Calculated properties

HSE06 on r²SCAN geometries predicts that an In atom (bonded to 5 O; 3.90 Å from the defect) at an O vacancy holding one H (charge +1; as H on metal; the missing O was bonded to 1 Ga and 2 Zn; nearest metals Ga at 1.6 Å, Zn at 2.0 Å, Zn at 2.1 Å, Zn at 3.4 Å and Ga at 3.6 Å) in a-InGaZnO4 at a low density of 5.24 g/cm³ (remark: such values missed their lab check, which had only other elements; a learned potential made the glass) has a QCC C_Q for In-115 of -172 MHz.

HSE06 gives phosphorus atom replacing selenium in a free-standing 2H-MoSe2 monolayer (remark: such values missed their lab check) an acceptor ionization energy (0/−) of 0.69 eV, a (0/−) defect level below the bottom of the conduction band of 1.28 eV and an ε(0/-1) − E_vac of -5.03 eV.

rev-vdW-DF2//r²SCAN+rVV10 predicts that the reaction Si2H6 → SiH2(SiH3)* + H* on p(2×2) asymmetric-dimer structure of clean Si(100) (1.18 nm² cell) (remark: not checked against measurements) has a reaction energy to the adsorbed products, relative to the separated reactants of -2.01 eV.

transition-state theory on rev-vdW-DF2//r²SCAN+rVV10 predicts that the reaction O-SiH(NMe2)2* + H2O → O-SiH(NMe2)(OH)* + HNMe2 (co-reactant's ligand exchange; following O-H* + SiH(NMe2)3 → O-SiH(NMe2)2* + HNMe2; the grafted Si is bonded to one O of the surface) on amorphous SiO2 with 4.1 OH per nm² (1.45 nm² cell) (remark: r2SCAN+rVV10 missed its lab check on barriers; a higher saddle may lie on the way; one patch of a glass that a learned potential made) has a log10(k/s⁻¹) from the adsorbed state at 300 °C of 9.7 and a log10(k/s⁻¹) from the adsorbed state at 400 °C of 10.3.